formula & symmetry & theory & result & experimental value \\
\hline
V2FePt9 & P4/mmm & r2SCAN & largest spin moment within a sphere 3.61 μB & - \\
monoclinic SrCoSbO5 & C2/c & r²SCAN+U & largest spin moment within a sphere 2.85 μB & - \\
monoclinic K3Ba2NpS6 & C2/m & r²SCAN+rVV10 & largest spin moment within a sphere 2.39 μB & - \\
monoclinic Sr3CuNb2O9 & C2/m & r²SCAN+U & largest spin moment within a sphere 0.74 μB & - \\
monoclinic CoNiIr2 & Cm & r2SCAN & largest spin moment within a sphere 1.92 μB & - \\
Fe3Se4 & I41 & r2SCAN & largest spin moment within a sphere 3.23 μB; mean spin splitting in the top 1 eV of filled states 0.060 eV; mean spin splitting in the bottom 1 eV of empty states 0.030 eV & Fe3Se4 (monoclinic, pseudo NiAs type, C2/m): ordered moment = 2.27 μB (powder, for Fe, 4.2 K, Fe(2) site, 4(i), neutron diffraction) \\
orthorhombic FrMgVF6 & Imma & r²SCAN+U & largest spin moment within a sphere 1.52 μB; mean spin splitting in the top 1 eV of filled states 0.001 eV; mean spin splitting in the bottom 1 eV of empty states 0.002 eV; best other order less best altermagnet 0.0 meV per magnetic atom & - \\
tetragonal La3LuCu2O8 & P4mm & r²SCAN+U & largest spin moment within a sphere 0.57 μB & - \\
orthorhombic Ca2CoRhN2 & Pmmm & r2SCAN & largest spin moment within a sphere 1.53 μB & - \\
PbPtNpO6 & P-31c & r2SCAN & largest spin moment within a sphere 1.07 μB & - \\
triclinic Mn6O5F7 & P1 & r²SCAN+U & largest spin moment within a sphere 4.00 μB & - \\
orthorhombic TaCoRhPd & Pmmm & r2SCAN & largest spin moment within a sphere 1.53 μB & - \\
Ti6CuZn & P4/mmm & r2SCAN & largest spin moment within a sphere 0.60 μB & - \\
monoclinic TlGd(CO3)2 & C2/c & r2SCAN & largest spin moment within a sphere 6.87 μB & - \\
triclinic CuZnP2O7 & P-1 & r²SCAN+U & largest spin moment within a sphere 0.75 μB & - \\
monoclinic Ba2GdMoO6 & C2/m & r²SCAN+U & largest spin moment within a sphere 6.83 μB & - \\